- PbCdF₄ (P4/mmm, No. 123): mBEEF hole mass (harmonic mean over directions) 2.448 m_e
- tetragonal SrHfO3 (I4/mcm), -1.5% uniaxial strain along [110]: r2SCAN0 calculated band gap 6.79 eV [experiment: unstrained SrHfO3 (cubic perovskite, Pm-3m): band gap = 6.1 eV]